First-principles data

PBE0-D3(BJ)//ωB97X-D3(BJ) gives the gas-phase dissociative ionization e⁻ + Mo(CO)2(PMe3) → Mo(CO)2⁺ + PMe3 + 2 e⁻ (remark: not checked against measurements) an E_th (thermochemical, 0 K) of 9.59 eV.

transition-state theory on optB88-vdW//r2SCAN+rVV10 gives SiCl4 adsorbed on amorphous SiO2 film surface with an areal OH density of 4.1/nm² (surface cell area 1.45 nm², p = 10 Pa) (remark: not checked against measurements; one patch of a glass that a learned potential made; the reference surface relaxed to a lower form; the slab has a lower form) a lg θ_eq for molecular adsorption at 250 °C, with no reactions considered of -5.0.

PBE0-D3(BJ)//ωB97X-D3(BJ) gives the SbH(NCO)⁺ + H + 2e⁻ channel in electron ionization of gaseous SbH2(NCO) (remark: not checked against measurements) an E_th (thermochemical, 0 K) of 10.90 eV.

r²SCAN predicts that H_i in the interfacial region of SiO2 on Si(110) (distance to interface 2 = 5.2 Å, in a-SiO2, CN(O) = 1 at q = +1, CN(Si) = 1 at q = -1) (remark: one site in one model; one charge is only metastable; a lower state of another sort isn't counted; its depth differs with its charge; the same calculation in HSE06 missed its lab check) has an energy of the +1/0 charge transition level above the valence-band maximum of silicon of 1.56 eV.

r2SCAN+rVV10 predicts that polar orthorhombic (Pca2_1) Hf0.5Zr0.5O2, Al on 12.5% of cation sites, Si on 6.25% of cation sites, compensating O vacancies on 3.12% of O sites (cell and ions relaxed to zero stress, single Hf13Zr13Al4Si2O62 SQS cell, single-domain state, 1 along the long axis, 3 along P measured from the fluorite phase) (remark: not checked against measurements; the polar phase is strongly distorted) has an e31 of -2.35 C m⁻², an e32 of -1.51 C m⁻², an e15 of -0.28 C m⁻² and an e24 of 0.83 C m⁻².

RPBE//rev-vdW-DF2 gives SiCl3N(CH3)2* → SiCl2N(CH3)2* + Cl* on the Si-terminated NiSi2(111) surface (remark: not checked against measurements) a reaction energy E_rxn, non-interacting separate adsorbates of -0.69 eV.

HSE06 on r2SCAN geometries predicts that an O atom (bonded to 2 In, 1 Ga and 1 Zn; to 2 In and 1 Zn without the defect; 3.88 Å from the defect) at an O vacancy (charge 0; the missing O was bonded to 2 In and 1 Zn; nearest metals Zn at 1.7 Å, In at 1.9 Å, In at 2.4 Å, Zn at 2.9 Å and Zn at 3.1 Å) in melt-quenched amorphous InGaZnO4 (quench rate 270 K/ps) (remark: such values missed their lab check; a learned potential made the glass) has a C_Q(¹⁷O) of -2.17 MHz.

HSE06 gives substitutional Bi in diamond (carbon) a d_min(Bi–C), q = +1 of 1.91 angstrom, a magnitude of the Bi displacement from its lattice site for defect charge +1 of 0.01 angstrom, a d_min(Bi–C), q = 0 of 1.95 angstrom, a magnitude of the Bi displacement from its lattice site for defect charge 0 of 0.05 angstrom, a d_min(Bi–C), q = -1 of 1.98 angstrom and a magnitude of the Bi displacement from its lattice site for defect charge -1 of 0.12 angstrom.

LDA gives polar orthorhombic ZrO2 (space group Pca2_1) with 3.12% of the cations replaced by Ga and 3.12% by Nb (cell and ions relaxed to zero stress, single Zr30GaNbO64 SQS cell, single-domain state, 1 along the long axis, 3 along P measured from the fluorite phase) (remark: not checked against measurements) an elastic modulus C44 of 82 GPa, an elastic modulus C55 of 88 GPa and an elastic modulus C66 of 123 GPa.

r2SCAN ΔSCF gives substitutional Sn in silicon (charge 0, atom: Si with 3 Si at 2.34 Å and 1 Sn at 2.53 Å, 2.5 Å from the defect) (remark: such values missed their lab check; one k-point can split like atoms by about 0.3 eV; the frozen core may make Si's shifts 10 to 20% too large) an E_B(Si 2p) − E_B(Si 2p, perfect crystal) of -0.15 eV, an initial-state component of the silicon 2p XPS chemical shift, referenced to the defect-free host of -0.10 eV and a screening contribution to the Si 2p binding-energy shift with respect to the pristine crystal of -0.05 eV.

r2SCAN+rVV10//rev-vdW-DF2 predicts that the step in which adsorbed Rh(C2H5)F5 and adsorbed H react to give adsorbed RhF5 and adsorbed C2H6 on Rh(111) (remark: the same calculation in rev-vdW-DF2 missed its lab check; the energy of spin polarization is rev-vdW-DF2's; only an estimate, as no saddle converged; the slab's lower magnetic state isn't used) has an activation energy E_a (reference: reactants adsorbed separately) of 1.48 eV.

a collision-limit estimate on PBE0-D3(BJ) predicts that the gas-phase reaction Ga(OEt)3 → Ga(OEt)2 + OEt (remark: not checked against measurements) has an upper limit of log10 k∞ (k∞ in s⁻¹) at 200 °C of -17.2, an upper limit of log10 k∞ (k∞ in s⁻¹) at 300 °C of -10.5 and an upper limit of log10 k∞ (k∞ in s⁻¹) at 400 °C of -5.9.

scalar-relativistic PBE0 gives the Ca–Zr pair (neutral atoms, isolated) (ΔE = E_pair − ΣE_atom, lowest electronic state identified) (remark: not checked against measurements) an E_int at R = 0.6 Å of 828.9 eV, an E_int at R = 0.7 Å of 509.5 eV, an E_int at R = 0.8 Å of 319.8 eV, an E_int at R = 0.9 Å of 200.9 eV, an E_int at R = 1 Å of 130.5 eV and an E_int at R = 1.1 Å of 86.13 eV.

HSE06 gives Li at the Y position in C-type yttrium(III) oxide (Wyckoff 8a site, 6-fold coordinated by O, mean neighbour distance 2.28 Å) (remark: a charge may not be stable; the host's gap may be too narrow) a (3+/2+) charge transition level above the VBM of 0.18 eV and a (3+/2+) charge transition level below the CBM of 5.48 eV.

ωB97X-D3(BJ) predicts that the gas-phase reaction Hf(MeCp)2(CH3)2 + cyclo[CH2SiH2CH2SiH2] → Hf(CH2SiH2CH2SiH2CH3)(MeCp)2(CH3) (second reactant: a molecular model of a carbosilane ring of two Si; surface modeled: a low-k organosilicate) has a charge on the hafnium centre in the product by Hirshfeld partitioning of 0.53 e and a Hirshfeld charge q(Si) at the product's reaction site of 0.33 e.

CCSD(T)//ωB97X-D3(BJ) gives the gas-phase ion-pair formation e⁻ + TeHMe → TeH⁻ + CH3⁺ + e⁻ (remark: not checked against measurements) an E_th (thermochemical, 0 K) of 9.98 eV.

ωB97M-V//ωB97X-D3(BJ) gives the gas-phase dissociative ionization e⁻ + GeMe3(OAc) → GeMe2(OAc) + CH3⁺ + 2 e⁻ (remark: not checked against measurements) an E_th (thermochemical, 0 K) of 13.22 eV.

r²SCAN gives monoclinic (P21/c) HfO2 with Sc on 6.25% of the cation sites and compensating vacancies on 1.56% of the O sites (clamped to the polar phase's (111) plane at -1% biaxial strain, in its own lowest orientation, one quasi-random Hf30Sc2O63 cell) (remark: not checked against measurements; the monoclinic phase is strongly distorted) a smallest pseudocubic lattice constant of 5.048 angstrom, a median of the three pseudocubic lattice parameters of 5.161 angstrom and a pseudocubic long-axis length of 5.367 angstrom.

LAK predicts that NaTl-type LiCd (space group Fd-3m) (r2SCAN structure) has a ballistic conductance per unit area across the (001) plane of 0.756 ×10¹⁵ S/m², a ballistic conductance per unit area across the (110) plane of 0.734 ×10¹⁵ S/m² and a ballistic conductance per unit area across the (111) plane of 0.762 ×10¹⁵ S/m².

rev-vdW-DF2 on r2SCAN+rVV10 geometries gives the reaction Hf-O + H2 → Hf-H + H-O of one molecule with one Hf-O bond in amorphous HfO2 (at one 2.35 Å bond picked for a low transition state, with the attacked Hf bonded to 6 O, and the leaving O to 3 Hf at angles of 101° and 139° to the bond) (remark: not checked against measurements; a learned potential made the glass; the search is unsure in glasses with a metal) a pre-reactive complex energy relative to the separated reactants (free molecule and empty glass) of 0.55 eV.

a mean-field microkinetic model on RPBE//rev-vdW-DF2 (worse than guessing on published processes) gives thermal ALD of Ru on Ru(0001) from Ru(MeCp)2, then chd (doses: 10 Pa for 2 s then 100 Pa for 10 s, with 5 s purges, chd: 1,3-cyclohexadiene) (remark: this model missed its lab check; the model has no sink for the precursor's carbon, so any that stays limits growth; no growth of Ru, with solid C favoured; that may be false, as this functional puts deposition too far uphill) a net GPC (Ru, 200 °C) of 0.00 atoms/nm², a net GPC (Ru, 300 °C) of 0.00 atoms/nm² and a net GPC (Ru, 400 °C) of 0.00 atoms/nm².

PBEsol predicts that Ti at the Cu Σ11 (332) symmetric tilt GB with [1-10] tilt axis (fcc) (1 solute atom per 1.20 nm²) (remark: only its sign in r2SCAN was checked against measurements) has a Rice-Wang change in cleavage work per impurity atom (negative when embrittling), impurity left in place on cleavage of 0.46 eV.

optB88-vdW//rev-vdW-DF2 predicts that the reaction Ir(acac)(CO)2* → Ir(CH3C(O)CC(CH3)O)(CO)2* + H* on Ir(111) precovered with 1.2 acac per nm² (1.61 nm² cell, acac: acetylacetonate) (remark: the same calculation in rev-vdW-DF2 missed its lab check on clean surfaces' barriers) has an activation energy (E_a) relative to the adsorbed reactant state of 1.02 eV, a transition-state level on the energy profile, with the gas-phase reactant as zero of -1.84 eV and a coverage-induced shift of the transition-state energy from its clean-surface value, both relative to the gas phase of -0.06 eV.

transition-state theory on rev-vdW-DF2//r2SCAN+rVV10 gives the reaction O-H* + Ru(EtCp)2 → O-Ru(EtCp)* + EtCpH (Ru(EtCp)2 = bis(ethylcyclopentadienyl)ruthenium) on amorphous Al2O3 with 7.2 OH per nm² (1.11 nm² cell, gas at 10 Pa) (remark: this method missed its lab check on sticking probabilities; includes a surface proton's move; one patch of a glass that a learned potential made; the slab has a lower form) a log10 of the site-normalised net rate (s⁻¹) at 150 °C, parallel reactions not considered of -14.3, a log10 of the site-normalised net rate (s⁻¹) at 250 °C, parallel reactions not considered of -11.9, a log10 of the site-normalised net rate (s⁻¹) at 350 °C, parallel reactions not considered of -10.4 and a log10 of the site-normalised net rate (s⁻¹) at 450 °C, parallel reactions not considered of -9.3.

RPBE//rev-vdW-DF2 gives N(CH3)2/IrSi(011), Si-terminated (axes b < a < c) (1.57 nm² surface supercell) (remark: not checked against measurements) an adlayer energy of formation normalized per adsorbate, 4.4 adsorbates per nm², reference gases CH4, NH3 and H2 of 2.03 eV and an adlayer energy of formation normalized per adsorbate, 5.1 adsorbates per nm², reference gases CH4, NH3 and H2 of 2.20 eV.

RPBE//rev-vdW-DF2 predicts that the reaction chain-C6* → CCCCC* + C* on Si-terminated TaSi2(10-12) (chain-C6: a chain of bare carbon atoms) (remark: the surface itself rearranges) has an activation energy (E_a) relative to the adsorbed reactant state of 1.96 eV.

r2SCAN-D4//ωB97X-D3(BJ) predicts that the gas-phase dissociation SiMe3(StBu) → SiMe2(StBu) + CH3 (remark: not checked against measurements) has a dissociation energy at 0 K of 3.47 eV.

r²SCAN predicts that the Fd-3m silicon host with arsenic impurities at 3.12% occupancy of the Si site (1.5×10²¹ cm⁻³) (periodic charge-neutral doping, pristine r2SCAN lattice constants) has a mean Δa/a_0 (free cell) of 0.003 % and a linear lattice dilation per unit dopant density of 0.02 Å^3.

transition-state theory on optB88-vdW//r2SCAN+rVV10 (no better than guessing on published processes) predicts that the initial uptake of tetrakis(ethylmethylamido)hafnium after the inhibitor butanal (100 Pa; a full layer wherever it stays) on bare W(110) against amorphous Si3N4 having 4.3 NH2 and 4.3 NH sites per nm² (precursor gas at 10 Pa) (remark: r2SCAN+rVV10 missed its lab check on sticking probabilities; first steps on ideal surfaces, not a film's selectivity; one patch of a glass that a learned potential made; the slab has a lower form; this approach missed its lab check on selectivity; uptake on W(110) may be too high) has a log10 of the uptake rate ratio of W(110) to Si3N4 at 150 °C of -24.1, a log10 of the uptake rate ratio of W(110) to Si3N4 at 250 °C of -21.4 and a log10 of the uptake rate ratio of W(110) to Si3N4 at 350 °C of -18.5.

HSE06 (partly with r2SCAN force constants) + T-matrix predicts that Ca at the Si position in zincblende GeSi (space group F-43m) (ordered structure, neutral charge state, off-center Ca) (remark: not checked against measurements; rough, as its electronic state depends on the k-points; the real, disordered material conducts heat much less well; rough, as it relaxed to another structure than r2SCAN's; that move may be an artifact of one k-point; rough, as its distortion may be an artifact of one k-point) has a resonant frequency of phonon–defect scattering of 1.7 THz.

ωB97M-V without VV10//ωB97X-D3(BJ) predicts that gaseous ZnMe(SMe) (name: (methanethiolato)(methyl)zinc) (remark: not checked against measurements) has a static electronic polarizability (α_xx + α_yy + α_zz)/3 of 11.1 Å^3.

r2SCAN+rVV10 predicts that an SnS-type monolayer of GeSe (at +4% strain along the zigzag axis with the other axis held, relaxed from a polar start) (remark: not checked against measurements) has an armchair-direction 2D stress (positive in tension) of 0.75 N/m and a 2D normal stress along the zigzag axis (tension positive, compression negative) of 1.64 N/m.